Computed values

DFT-r2SCAN gives CuBSSe [Cc] a hole effective mass (harmonic mean over directions) of 0.400 m_e.